Simulation summary

| compound | symmetry | functional | formation energy [eV per atom] |
|---|---|---|---|
| CdMnSe2 | P3m1 | r2SCAN+rVV10 | -0.81 |